DFT results

r2SCAN predicts that the (10-17) surface plane of lithium cadmium oxide Li4CdO3 (R-3m) has a surface energy of 0.83 J/m2.

r2SCAN+rVV10 predicts that the (001) surface plane of YIrCu intermetallic (Imma) has a surface energy of 1.83 J/m2.

r2SCAN predicts that the (10-11) surface of MnCo2 (P-3m1) has a surface energy of 2.16 J/m2.

r2SCAN gives the (0001) surface plane of lithium nickel germanide Li3Ni4Ge2 (P-3m1) a surface energy of 0.72 J/m2.

r2SCAN gives the (10-10) surface plane of zirconium oxide Zr4O (R-3) a surface energy of 1.92 J/m2.

r2SCAN gives the (001) surface plane of Mg7Pt2Au2 intermetallic (I4/mmm) a surface energy of 0.75 J/m2.

r2SCAN gives the (001) surface plane of Mg2Pt2Ga intermetallic (Immm) a surface energy of 0.95 J/m2.

PBEsol predicts that the (0001) surface of PtB (R-3m) has a surface energy of 2.41 J/m2.

r2SCAN gives the (21-32) surface plane of hafnium aluminum carbide Hf5Al3C (P6_3/mcm) a surface energy of 2.14 J/m2.

r2SCAN predicts that the (100) surface plane of Ni3Cu3Li4Te2O16 (C2) has a surface energy of 1.23 J/m2.

r2SCAN+rVV10 gives the (001) surface of KMgAs (P4/nmm) a surface energy of 0.24 J/m2.

r2SCAN predicts that the (11-21) surface plane of In6CaSrBaO12 (P-6) has a surface energy of 1.21 J/m2.